First-principles data

crystal & theory & mixing enthalpy with respect to I-42m Cu2ZnSnS4 and I-42m Ag2ZnSnS4 [meV per atom] \\
\hline
kesterite SnZnAgCuS4 & r2SCAN+D3(BJ)-ATM & 6.014 \\